DFT-PBEsol predicts that Li<sub>4</sub>C<sub>2</sub>S<sub>5</sub>O (P1) has a mean shortest distance from S to any other atom of 1.724 Å.

SCAN gives Zn2SeTe (P3m1) (remark: doubtful: it includes the strain energy of another functional's geometry) a formation energy per atom of -0.59 eV/atom.

vdW-DF-C09 gives ZnSiAsBi(11-20) (R3m) (8.3 Å thick layer) an IP of 4.63 eV.

DFT-PBE predicts that a free-standing 2D crystal of Zr<sub>2</sub>Sn<sub>2</sub>S<sub>4</sub>Te<sub>3</sub>Se has a N(E) within ~0.4 eV of E<sub>F</sub> of 0.286 states/eV per atom.

r2SCAN+D3(BJ) gives a sheet of Bi3SbTe6 (Pm) (1 layer) a cleaving energy of 0.32 J/m².

DFT-PBEsol predicts that In2Al2GaAs5 (C2) has a mean separation ⟨d⟩ between gallium and its 4 closest neighbors of 2.460 Å and a mean separation ⟨d⟩ between aluminum and its 4 closest neighbors of 2.464 Å.

WC predicts that a (10-10) surface slab of TaN (~8 Å thick, outermost Ta replaced by W) has a N(E) within ~0.2 eV of E<sub>F</sub> of 0.750 states/eV per atom.

In the lab, PbO (P4/nmm) shows a = 3.99 Å (red, tetragonal, X-ray diffraction) and a density of 9.334 g/cm³ (litharge, tetragonal, X-ray). rVV10 predicts that PbO (P4/nmm) has a unit cell dimension a of 4.081 Å, a lattice constant c of 4.992 Å, a calculated density of 8.916 g/cm^3, a mean NN distance of 2.364 Å and a mean spacing of neighbouring layers of 4.992 Å.